Simulation summary

According to GFN1-xTB (tight binding), orthorhombic Ga₄P₃Sb (Amm2) (remark: without LO-TO splitting) has an ω_max(Γ) of 310 cm-1. According to DFT-PBE, La2CoHfO6 (Fm-3m) (remark: not the ground state) has a ρ_calc of 7.705 g/cm³, a mean nearest-neighbour (NN) spacing of 2.175 Å, a unit-cell edge length a of 8.077 Å and a mean distance between the hafnium site and the 6 closest atoms of 2.038 Å. At the DFT-PBE level, monoclinic Lu₃GaO₆ (Cm) shows a ρ_calc of 8.314 g/cm³, a mean nearest-neighbour (NN) spacing of 2.045 Å, a unit-cell edge length a of 11.91 Å, a cell parameter along the b axis of 3.331 Å, a lattice constant c of 7.265 Å and an angle between the a and c axes of the conventional cell of 106.8 deg. At the DFT-r2SCAN level, Ge3S2Se (P-3m1) shows a formation energy from the elements of -0.1 eV atom⁻¹. At the PBE0@PBE level, trigonal Zn₃BeS₄ (P3m1) shows a calculated band-gap energy of 4.7 eV. At the DFT-PBE level, orthorhombic Ni₃Fe₃Si₂ (Pmmm) (biaxially strained by -2% in the (100) plane) shows a mean density of states in a window of roughly ±0.2 eV centred on EF of 0.667 states/eV per atom, a spin polarization around the Fermi energy of -58.40 %, a largest on-site spin moment of 2.072 μB, a strain energy of 6.161 meV/atom and a mean biaxial stress (tension positive) of -4.512 GPa. According to DFT-PBE, hexagonal AlSi₃ (P6̄m2) has a formation energy from the elements of 0.4 eV atom⁻¹. According to DFT-PBEsol, tetragonal PbZrSr₂O₆ (P4/m) (using the Sr₂ZrSnO₆ cell parameters) has an electron effective mass m* of 0.34 mₑ.